First-principles data

When NpAlGa [P6/mmm] (P6/mmm order with 40% unlike pairs) is calculated with HSE06 (remark: doubtful: it includes the strain energy of another functional's geometry), the energy relative to the P6/mmm order with 20% unlike pairs is 4.635 meV/atom.